Computed values

1. the gas-phase reaction AlH2(iPr) → AlH + C3H8: PBE0-D3(BJ) magnitude of the imaginary vibrational frequency at the first-order saddle point 888 cm⁻¹, d(Al-H) of the breaking bond in the transition state 1.589 Å, d(Al-C) of the breaking bond in the transition state 2.359 Å, forming C-H bond length in the transition state 1.831 Å
2. amorphous SiO2 with 4.1 OH per nm², RuO4 adsorbed on a full inhibitor layer of HCOOH (bound by HCOOH + OH* → CHO2* + H2O; 4.1 per nm²), less one molecule per cell,, 1.45 nm² cell: optB88-vdW//r²SCAN+rVV10 (remark: not checked against measurements; one patch of a glass that a learned potential made; the slab has a lower form) ΔE_ads for the molecularly adsorbed state (negative = stable) -0.75 eV
3. NH₃-assisted SiF₃-N(SiH₃)₂ + H2O reaction (aqueous Si–N cleavage, silicon nitride cluster model), 3 additional explicit water molecules, 1 M etchant, associative mechanism: PBE0-D3(BJ)/SMD//B3LYP-D4 (remark: this method missed its lab check) Gibbs free energy of the product complex relative to the separated reactants at 25 °C -60.6 kJ/mol
4. regular germanium-germanium bond near the interface of GeO₂ on Ge(001), 1.1 Å into the Ge from interface 1, total charge 0, reaction: among the atoms of Ge-Ge + NH3, a step that breaks Ge-Ge, Ge-Ge, Ge-N and N-H and forms Ge-H, Ge-N and Ge-H: r²SCAN (remark: one path at one site in one model; a more direct path may be much lower; not checked against measurements) forward reaction barrier 3.13 eV, reverse barrier 0.53 eV
5. amorphous In-Ga-Zn oxide (In:Ga:Zn = 1:1:2), In atom (neighbours O at 2.10, 2.14, 2.20, 2.26, 2.27 and 2.31 Å; nearest metal Zn at 3.28 Å; 4.74 Å from the defect) at an O vacancy (charge +1; the missing O was bonded to 1 In, 1 Ga and 2 Zn; nearest metals Ga at 1.7 Å, Zn at 2.2 Å, In at 2.4 Å, Zn at 2.9 Å and Ga at 3.2 Å): HSE06 on r²SCAN geometries (remark: a learned potential made the glass; this form is never the stable one in HSE06) local s spin magnetization inside the PAW sphere 0.002 electrons, atomic p spin population (PAW sphere) 0.002 electrons, on-site d spin population (PAW sphere) 0.001 electrons
6. Hf₀.₅Zr₀.₅O₂:(Gd,F) in the polar Pca2₁ phase, 6.25% cation-site Gd and 3.12% anion-site F, 0 GPa, one Hf₁₅Zr₁₅Gd₂O₆₂F₂ quasirandom supercell, lowest of the unconstrained ferroelectric switching paths found, 32 formula units: GGA-PBEsol (remark: not checked against measurements) ferroelectric switching barrier 47.0 meV per formula unit
7. Re₃N (P6̄m2): LAK (remark: not checked against measurements) spin-summed Fermi surface area 35.6 Å⁻², average Fermi velocity 6.86 ×10⁵ m/s, g(EF), electronic density of states per atom at the Fermi level 0.407 states/(eV atom)
8. asymmetric 52.2° Σ75 CSL boundary (3 4̄ 0)/(2 1̄1 10) decorated with carbon in NiAl (structure type CsCl), lowest-energy configuration from the search, coverage 1.63 nm⁻²: r²SCAN + Landauer transport (remark: this method missed its lab check on pure metals' clean boundaries; the solute changed the boundary's structure; may not be converged) solute-induced increase in specific grain boundary resistance 0.049 fΩ m², Sharvin-corrected specific resistance 0.771 fΩ m², mean electron reflectivity seen from the (3 4̄ 0) grain 44.0 %, mean electron reflectivity seen from the (2 1̄1 10) grain 44.5 %, Landauer conductance per unit area 0.5741 ×10¹⁵ S/m²
9. an O vacancy near the interface of amorphous HfO2 on amorphous Al2O3, 1.9 Å into the amorphous HfO2 from interface 1, total charge +1, reaction: H in the O vacancy → the vacancy + H on a nearby anion: HISS (remark: one path at one site in one model; not checked against measurements) forward reaction barrier 3.40 eV, reverse barrier 0.56 eV, reaction energy, ΔE 2.84 eV
10. aqueous [Co(C₃H₃O₄)(H₂O)₅]⁺ ion, octahedral, quartet, ligand bound by 1 carboxyl O, protonated at carboxyl O; ligand, in any protonation state: malonate: ωB97M-V/SMD//B3LYP-D4 with 12 explicit outer waters total IAO charge on the outer water molecules 0.41 e
11. the gas-phase dissociation InHFCl⁺ → InHCl⁺ + F: ωB97M-V//ωB97X-D3(BJ) (remark: not checked against measurements) energy change on dissociation at 0 K 1.19 eV
12. freestanding (010)-oriented HfO₂ thin film 5 cation layers thick, cut from the ferroelectric orthorhombic Pca2_1 phase, polar c axis, bare surfaces: r²SCAN+rVV10 (remark: not checked against measurements) polymorph energy of the bulk from which the slab was cut, measured from the monoclinic (P21/c) bulk 44.8 meV per cation